* ordered Hg0.2Cd0.8O (I4/m): r2SCAN+rVV10 daylight transmittance at a film thickness of 10 nm 67 %, Q_LSP (−ε′/ε″) at 633 nm 0.00, optical reflectance for 633 nm light 24 %, ΔR between polarizations at 633 nm 1 points
* Ge2O6Zr (P-31m): HSE06 calculated minimum vertical gap between the valence and conduction bands 5.50 eV
* Ge2Pd (Pnnm): linear response in PBEsol electron-phonon mass enhancement parameter λ 0.439
* K2S7Sb4 (C2/c): r2SCAN with independent particles and HSE06's gap, at long wavelengths IPA birefringence Δn(0) in the static limit 0.354, long-wavelength refractive index (IPA) 2.72
* bismuth sulfide (R-3m), (0001) slab: r2SCAN+D4 ionization potential 6.43 eV
* FGd4Na5O16Si4 (I-4): r²SCAN volume 12.4 A^3/atom
* LaNa3O3 (Pm-3m), gap: own, wavelength: 589, thickness: 500: r2SCAN with independent particles and r2SCANh's gap, at long wavelengths long-wavelength refractive index (IPA) 1.79, IPA birefringence Δn(0) in the static limit 0.000
* Au3SnP7 (P21/m): HSE06 calculated minimum vertical gap between the valence and conduction bands 0.77 eV
* PRbSn (P6_3mc): r2SCAN+rVV10 calculated E_gap 1.05 eV
* AgInTe2 (I-42d), temperature: 300: Boltzmann equation in the hybrid HSE06 orientationally averaged κph at T = 300 K from the BTE with HSE06 force constants 2.36 W/(m·K), lattice thermal conductivity along the least conductive direction at 300 K (BTE, HSE06) 2.32 W/(m·K), lattice thermal conductivity anisotropy ratio κ_max/κ_min at 300 K (BTE, HSE06) 1.05, average phonon broadening relative to mode frequency at 300 K from the BTE with the HSE06 hybrid functional 4.15 %, κC/(κP + κC) at 300 K (phonon BTE, HSE06) 3.55 %; vs expt.: thermal conductivity 0.8 W/(m K) (chalcopyrite, polycrystal, total thermal conductivity)
* Mg4Te3Se (P-4m2): r2SCAN+rVV10 phonon thermal conductivity κph in the direction where it is highest, from the Boltzmann equation with r2SCAN at 300 K 10.69 W/(m·K)
* O24P6V7 (P-1): HSE06 calculated minimum vertical gap between the valence and conduction bands 0.06 eV
* delta-Lu6O12U: HSE06 magnetic moment 0.00 μ_B/atom
* RaP8 (P-1), (001) surface: r²SCAN E_surf 0.52 J m-2
* Mg5Cd6 (Cmmm), (010) surface: r²SCAN E_surf 0.68 J m-2
* SiW2 (Fddd): r²SCAN shear modulus of elasticity 162 GPa, tensile modulus 413 GPa